CaWO₄ (I4₁/amd, No. 141), (100) surface plane, 7.4 Å film; DFT (PBEsol); electron affinity: 3.09 eV
CoIn (P6/mmm, No. 191), magnesium atom occupying an indium lattice site (site 2 of 2), 1 in 18; DFT (PBEsol); average DOS within approximately ±0.4 eV of the Fermi level: 1.086 states/eV per atom; near-EF spin polarization: -59.58 %; maximum spin magnetic moment on a single atom: 1.056 μ_B